Computed values

MgNb3Co8 (space group P3m1) by r2SCAN => shortest Co–Co bond length 2.36 Å, shortest Nb–Co distance 2.79 Å, shortest Mg–Co distance 2.80 Å